Within Boltzmann equation in the hybrid HSE06, barium niobium oxide (BaNb$_2$O$_6$) (Pbam, #55) is found to have a HSE06 BTE fraction of phonon thermal conductivity arising from intermode tunneling at 300 K of 21.16 %, a lattice thermal conductivity anisotropy ratio κ$_{max}$/κ$_{min}$ at 300 K (BTE, HSE06) of 3.92, a smallest principal value of the HSE06 BTE lattice thermal conductivity tensor at 300 K of 1.61 W/(m·K), an average phonon broadening relative to mode frequency at 300 K from the BTE with the HSE06 hybrid functional of 4.39 % and a directionally averaged HSE06 κ$_L$ at 300 K of 3.22 W/(m·K).
Within Boltzmann equation in the hybrid HSE06, rubidium zirconium telluride (Rb$_4$ZrTe$_4$) (P4$_2$/nmc, #137) is found to have a HSE06 BTE fraction of phonon thermal conductivity arising from intermode tunneling at 300 K of 29.53 %, a lattice thermal conductivity anisotropy ratio κ$_{max}$/κ$_{min}$ at 300 K (BTE, HSE06) of 1.18, a smallest principal value of the HSE06 BTE lattice thermal conductivity tensor at 300 K of 0.30 W/(m·K), an average phonon broadening relative to mode frequency at 300 K from the BTE with the HSE06 hybrid functional of 6.57 % and a directionally averaged HSE06 κ$_L$ at 300 K of 0.335 W/(m·K).